Calculated properties

BaIn4Se7 (Pmn21) / r2SCAN+rVV10 / E_hull: 34 meV/atom / cohesive energy Ec: 3.62 eV atom⁻¹ / volumetric mass density: 5.36 g/cc